formula; symmetry; theory; magnetic moment [μ_B/atom]
trigonal Th2CI2; P-3m1; r²SCAN+rVV10; 0.00
CaZnOS; P63mc; r²SCANh; 0.00
Cs3Rb3Au2(N3)4; P2/m; r²SCAN+rVV10; 0.00
tetragonal Tl6SI4; P4/mnc; r²SCAN+rVV10; 0.00